DFT results

We ran DFT-PBEsol on a neutral N interstitial in Ba6RhPd2Au in R3 (30-atom cell) and found that its density of states within about 0.4 eV of the Fermi level is 0.573 states/eV per atom.
We ran DFT-r2SCAN on a Ta dopant on a Sc site in tetragonal NbTiSc2Ge2 in P-4m2 (1 in 8) and found that its density of states within about 0.4 eV of the Fermi level is 0.662 states/eV per atom.
We ran DFT-PBEsol on a Mg dopant on an In site in monoclinic AlGa4InP6 in C2 (1 in 4) and found that its substitution energy is 0.26 eV.
We ran PET-OMAD-S (machine-learned potential) on the (110) tetragonal Ru5ZrSc4 surface in P4/mmm (9.0 Å film) and found that its surface energy is 2.09 J/m².